According to r2SCAN, Ba2TiTaO6 (P4/mmm, No. 123) has a shear elastic modulus of 110 GPa and a tensile modulus of 272 GPa.
According to r2SCAN, Mg3NiO4 (Pm-3m, No. 221) has a shear elastic modulus of 130 GPa and a tensile modulus of 314 GPa.
At the r2SCAN level, Sc2GaP (Cmcm, No. 63) shows a shear elastic modulus of 51 GPa and a tensile modulus of 129 GPa.
According to r2SCAN, CoIr (I41/amd) has a shear elastic modulus of 127 GPa and a tensile modulus of 330 GPa.
According to r2SCAN, V2Mn6Ru16CuAl6Si (Fm-3m, No. 225) has a shear elastic modulus of 137 GPa and a tensile modulus of 344 GPa.
According to r2SCAN+rVV10, ordered Cs0.5Na0.5Au (R-3m, No. 166) has a shear elastic modulus of 10.3 GPa and a tensile modulus of 26.8 GPa.
At the r2SCAN level, Fe3Rh4 (C2/m, No. 12) shows a shear elastic modulus of 83 GPa and a tensile modulus of 220 GPa.
At the r2SCAN level, ScPtSi (Pnma, No. 62) shows a shear elastic modulus of 68 GPa and a tensile modulus of 178 GPa.
At the r2SCAN+rVV10 level, CsKAg4Te2Se (C2/m, No. 12) shows a shear elastic modulus of 10 GPa and a tensile modulus of 28 GPa.
According to PBEsol, rock-salt scandium antimonide (Fm-3m, No. 225) has a shear elastic modulus of 38 GPa and a tensile modulus of 96 GPa.
At the r2SCAN level, RhOF (Pmn21, No. 31) shows a shear elastic modulus of 61 GPa and a tensile modulus of 161 GPa.
According to r2SCAN+rVV10, zinc tin antimonide (ZnSnSb2) (R3m, No. 160) has a shear elastic modulus of 24 GPa and a tensile modulus of 61 GPa.